DFT-PBEsol predicts that the band of the antisymmetric C-H stretch of CH3 bonded to C (6 modes per cell) at the reacting site after the step O-H* + Hf(NEtMe)4 → O-Hf(NEtMe)3* + HNEtMe on Si(100)-(2×1) surface made up of H–Si–Si–OH dimers with all OH groups on one side of the row (1.2 nm² per periodic cell) (remark: the product may have lower forms) has a mean length of the stretching bonds of 1.103 Å.
r2SCAN+rVV10 gives the band of the antisymmetric C-H stretch of CH2 bonded to C and N (the lower in wavenumber of 2 such; one mode per cell) at the reacting site after the step O-H* + Hf(NEtMe)4 → O-Hf(NEtMe)3* + HNEtMe on (101) surface of α-cristobalite SiO2 with 4.9 Q³ silanols/nm² (1.6 nm² per periodic cell) (remark: the product may have lower forms) a mean length of the stretching bonds of 1.103 Å and a Cartesian force constant between the bond's two atoms (along the bond) of 26.8 eV/Å².